Calculated properties

Compound & Symmetry & Case & Functional & Remark & Total spin moment per cell [μ_B] & Largest local magnetic moment (spin contribution) [μ_B] \\
\hline
NiBr2 & R-3m & In substituting for Ni, 14.3% In & vdW-DF & - & 11 & 1.319 \\
MgZnO2 & Cmmm & neutral Mg vacancy, 32-atom cell & DFT-PBE & - & 2 & 0.312 \\
GaS & - & neutral Ga vacancy ($\mathrm{V_{Ga}}$) in a sheet, periodic cell with 36 atoms & DFT-PBE & - & 0.999 & 0.288 \\
Hg$_2$CdSeTe$_2$ & P3m1, trigonal & neutral Hg vacancy ($\mathrm{V_{Hg}}$) (next to 1 Se and 3 Te), periodic cell with 24 atoms & DFT-PBEsol & doubtful: the moment doesn't fit the electron count, so bands are partly filled on this k-mesh & 0.580 & 0.057 \\
chalcopyrite AgGaS2 & I-42d & neutral Ag-on-Ga antisite, 32-atom cell & revPBE & doubtful: the moment doesn't fit the electron count, so bands are partly filled on this k-mesh & 0.603 & 0.055 \\
ordered MoS$_{1.5}$Se$_{0.5}$ & Pmm2, orthorhombic & substitutional Sb on the Se site ($\mathrm{Sb_{Se}}$), site fraction 1/4 & hybrid DFT (HSE06) & doubtful & 0.499 & 0.104 \\
ordered Sn$_{0.5}$Ge$_{0.25}$Si$_{0.25}$O$_2$ & P2/m, monoclinic & neutral Sn vacancy ($\mathrm{V_{Sn}}$), periodic cell with 48 atoms & PBE+D3(BJ) & doubtful: the moment doesn't fit the electron count, so bands are partly filled on this k-mesh & 3.888 & 0.487 \\
HfSnS4 & P3m1 & As substituting for S (site 1 of 4), 1 in 16 & PBE+D3(BJ) & doubtful: the moment doesn't fit the electron count, so bands are partly filled on this k-mesh & 0.569 & 0.093 \\
ordered Sn$_{1.5}$Si$_{1.5}$N$_4$ & P$\bar{6}$, hexagonal & substitutional O on the N site ($\mathrm{O_{N}}$) (next to 3 Si), site fraction 1/16 & DFT-PBEsol & doubtful & 0.122 & 0.006 \\
In4Ga4SSe7 & Pm & Pb substituting for Ga (site 2 of 4), 12.5% Pb & DFT (LDA) & doubtful & 0.256 & 0.047 \\
ordered Cd$_{0.25}$Zn$_{0.75}$S$_{0.25}$Se$_{0.75}$ & R3m, rhombohedral & neutral Cd vacancy ($\mathrm{V_{Cd}}$), periodic cell with 32 atoms & PBE+D4 & doubtful: the moment doesn't fit the electron count, so bands are partly filled on this k-mesh & 0.881 & 0.090 \\
cubic ZrOS & - & substitutional N on the O site ($\mathrm{N_{O}}$), 12.5% N substitution & DFT-PBE & doubtful: the moment doesn't fit the electron count, so bands are partly filled on this k-mesh & 0.840 & 0.244 \\
Li$_4$H$_8$O$_4$Br$_3$Cl & Pm, monoclinic & substitutional Ni on the Li site ($\mathrm{Ni_{Li}}$) (site 3 of 3), 25% Ni substitution & revTPSS & - & 1 & 0.927 \\
MnBr$_2$ & C2/m, monoclinic & substitutional Ag on the Mn site ($\mathrm{Ag_{Mn}}$), site fraction 1/12 & DFT (LDA) & doubtful: the moment doesn't fit the electron count, so bands are partly filled on this k-mesh & 5.016 & 4.518 \\
ordered In$_{0.75}$Ga$_{0.25}$Te$_{0.25}$Se$_{0.75}$ & P3m1, trigonal & substitutional Si on the In site ($\mathrm{Si_{In}}$) (next to 1 In and 3 Se), 16.7% Si substitution & PBEsol+D3(BJ) & doubtful & 0.180 & 0.042 \\
CoSbS & P2$_1$3, cubic & neutral Sb vacancy ($\mathrm{V_{Sb}}$), periodic cell with 24 atoms & RPBE & - & 0.929 & 0.232 \\